Simulation summary

Y2Hf2N3 (space group C2/m), (20-1) facet by r²SCAN -> vacuum work function 3.04 eV
MgFeCrO4 (space group Imma) by r2SCAN+U with the gap of HSE06, with independent particles -> thin-film extinction coefficient (k) at λ = 365 nm 0.10, film refractive index at 365 nm 2.30
AgIn5Se8 (space group P-42m) by Slack's formula on r2SCAN+rVV10's elastic constants -> lattice thermal conductivity at 300 K from the Slack model 0.9 W m-1 K-1
Gd2SiI2 (space group P-3m1) by r²SCAN -> shear elastic modulus 11 GPa, Young's modulus E 27 GPa
Ba2HfO4 (space group I4/mmm) by DD-r2SCANH with spin-orbit coupling -> theoretical bandgap 5.80 eV
ordered Ga0.5Al0.5Sb (space group R3m) by r²SCAN -> lattice thermal conductivity κa at 300 K from r2SCAN BTE calculations 42.22 W m-1 K-1, lattice contribution to the thermal conductivity along b at 300 K (Boltzmann transport, r2SCAN meta-GGA) 42.22 W m-1 K-1, lattice thermal conductivity along the c axis at 300 K (BTE, r2SCAN) 38.71 W m-1 K-1, phonon mean free path at which the normalized cumulative κL reaches 0.5 (BTE with r2SCAN, T = 300 K) 847.3 nm, average lattice thermal conductivity κL at 300 K without isotope scattering (Boltzmann transport equation, r2SCAN) 41.96 W m-1 K-1, fractional four-phonon contribution to the inverse lifetime of heat-carrying phonons at 300 K from Boltzmann transport theory at the r2SCAN level 16.7 %
ZnIn2SnP4 (space group I-42m) by r2SCAN+rVV10 -> lattice thermal conductivity κa at 300 K from r2SCAN BTE calculations 39.70 W m-1 K-1, lattice contribution to the thermal conductivity along b at 300 K (Boltzmann transport, r2SCAN meta-GGA) 39.70 W m-1 K-1, lattice thermal conductivity along the c axis at 300 K (BTE, r2SCAN) 39.81 W m-1 K-1, phonon mean free path at which the normalized cumulative κL reaches 0.5 (BTE with r2SCAN, T = 300 K) 469.2 nm, average lattice thermal conductivity κL at 300 K without isotope scattering (Boltzmann transport equation, r2SCAN) 42.28 W m-1 K-1, Γ_4ph/Γ_total of heat-carrying phonons (r2SCAN+vdW, 300 K) 21.6 %
Ti8C3N4 (space group I4/mmm) by r²SCAN -> magnetic moment per atom 0.00 μB per atom
CsCuZrS3 (space group Cmcm) by r²SCAN -> r2SCAN electronic dielectric constant 6.88
ordered CdSn0.5Ge0.5P2 (space group I-4) by HSEsol -> electronic dielectric constant 9.91, lowest zone-centre optical mode frequency 64 cm-1, frequency of the highest optical mode at the Γ point (LO–TO splitting included) 396 cm-1
Ca2Cu(PO4)2 (space group P-1) by Boltzmann equation in r2SCAN+U (remark: without scattering by spins) -> lattice thermal conductivity anisotropy κ_max/κ_min at 300 K (r2SCAN+U, BTE) 1.53, lattice thermal conductivity along the least conductive direction at 300 K (BTE, r2SCAN+U) 1.28 W m-1 K-1, average κ_lat (r2SCAN+U, 300 K) 1.60 W m-1 K-1
BiSb3S6 (space group P21/m) by r2SCAN+rVV10 -> incompressibility 34 GPa
ordered In0.75Ga0.25P (space group I-42m), temperature: 300 by Boltzmann equation in the hybrid HSE06 -> orientationally averaged κph at T = 300 K from the BTE with HSE06 force constants 46.56 W m-1 K-1, smallest principal value of the lattice thermal conductivity tensor at 300 K (HSE06) 45.4 W m-1 K-1, κL anisotropy (max/min) at 300 K from the HSE06 phonon BTE 1.04, phonon ⟨Γ/ω⟩ at 300 K (HSE06, BTE) 0.25 %, relative coherence contribution to the lattice thermal conductivity at 300 K (BTE, HSE06) 0.09 %
LaGeSbO6 (space group P312), temperature: 300 by Boltzmann equation in the hybrid HSE06 -> orientationally averaged κph at T = 300 K from the BTE with HSE06 force constants 9.37 W m-1 K-1, phonon thermal conductivity κph in the direction where it is lowest, from the Boltzmann equation with HSE06 at 300 K 7.64 W m-1 K-1, κL anisotropy (max/min) at 300 K from the HSE06 phonon BTE 1.34, phonon ⟨Γ/ω⟩ at 300 K (HSE06, BTE) 1.13 %, relative coherence contribution to the lattice thermal conductivity at 300 K (BTE, HSE06) 2.25 %
CsTe2O6 (space group R-3m) by r²SCAN -> formation energy -1.29 eV per atom
AgMg3Se4 (space group I-42m) by r2SCAN+rVV10 -> intermediate-to-maximum principal plasma frequency ratio 1, planar-surface αs 80 %, luminous transmittance in daylight (10 nm film) 94 %, localised surface plasmon Q factor (−ε1/ε2) for 633 nm light 0.00, 633 nm reflectivity 8 %, reflectance contrast between polarisations at 633 nm 6 points
YGe3 (space group Cmcm), wavelength: 633, thickness: 10 by PBEsol, for the best-conducting or the mean polarisation -> energy of the first plasmon for the polarisation of highest conductivity or averaged over polarisations 15.85 eV
SrLaCuGaO5 (space group Cc) by Meep, on r2SCAN with the gap of HSE06 -> WGP ER (λ = 248 nm) 5.0 dB, TM transmittance of the wire-grid polarizer at 248 nm 68 %
LaNi5H7 (space group Cmc21) by r²SCAN -> theoretical density 6.84 g/cm^3, cohesive energy of the solid 3.60 eV per atom, DOS at the Fermi level 0.362 per eV per atom
Al2Si2O7 (space group C2/c) by HSE -> theoretical bandgap 7.19 eV
ordered Hg0.5Cd0.5Se0.5S0.5 (space group R3m) by Slack's formula on r2SCAN's elastic constants -> lattice thermal conductivity at 300 K from the Slack model 1.11 W m-1 K-1
Pt5Au4 (space group I4/mmm) by the Boltzmann equation for a metal (on r2SCAN's electron-phonon coupling, with PBEsol's spin-orbit correction) -> electron mean free path at 300 K 10.7 nm, electron-phonon resistivity ρe-ph at T = 300 K 11.87 μΩ-cm, 300 K resistivity of 8-nm-wide square nanowires from r2SCAN, corrected for spin-orbit interaction where applicable 23.0 μΩ-cm, electron transport relaxation time τtr at 300 K (Drude model, r2SCAN, incl. any SOC correction) 17.5 fs, resistivity anisotropy ρ_max/ρ_min (r2SCAN, with any spin-orbit correction) 1.31, minimum over directions of the phonon-limited resistivity ρ at 300 K (r2SCAN, with SOC correction if any) 9.99 μΩ-cm
Hf3SnO8 (space group P2) by r²SCAN -> maximum acousto-optic figure of merit M2 for longitudinal waves 1.69 10⁻¹⁵ s³/kg, maximum Brillouin figure of merit n⁷p²/(ρv) 11.6 10⁻⁹ m² s/kg, mean refractive index change per unit pressure -0.26 10⁻³ per GPa, max. stress optical coefficient (SOC) 9.80 per TPa
Cu2HgSiTeS3 (space group Cm) by perturbation theory (r2SCAN) -> optical dielectric constant (AMSET input) 9.6